Calculated properties

Ni2GaBi [Pmc21], -1.2% uniaxial strain along [001] / GGA-PBEsol / longest center-to-vertex distance in the Bi coordination polyhedron 2.671 Å / average transverse strain 0.498 %
monoclinic Bi3SbTe6 [No. 6], (001) plane strained biaxially by +3% / PBE+D3(BJ) / longest center-to-vertex distance in the Bi coordination polyhedron 3.269 Å / strain along the (001) plane normal -3.375 %
alpha-BiFeO3, under 8 GPa / r²SCAN (remark: doubtful) / longest center-to-vertex distance in the Bi coordination polyhedron 2.413 Å
orthorhombic NaScBi2Sb2 [No. 38] / GGA-PBE / longest center-to-vertex distance in the Bi coordination polyhedron 3.551 Å
monoclinic Bi2Sb2As3Br3 [No. 8], -3.6% axial strain in the [010] direction / PBE+D3(BJ) / longest center-to-vertex distance in the Bi coordination polyhedron 2.992 Å / average transverse strain 1.401 %
orthorhombic K2AgBi [No. 63], +1.5% axial strain in the [100] direction / GGA-PBE / longest center-to-vertex distance in the Bi coordination polyhedron 2.819 Å / average transverse strain -0.207 %
monoclinic BiVS4 [No. 10], -1.5% axial strain in the [010] direction / PBE+D3(BJ) / longest center-to-vertex distance in the Bi coordination polyhedron 2.719 Å / average transverse strain 0.344 %
orthorhombic Bi2FeAlO6 [No. 25], (001) plane strained biaxially by -1% / rev-vdW-DF2 (remark: not the ground state) / longest center-to-vertex distance in the Bi coordination polyhedron 2.334 Å / strain along the (001) plane normal 1.167 %